Computed values

Th₃O₄Se₂ (I4/mmm) | r2SCAN | calculated band gap 1.61 eV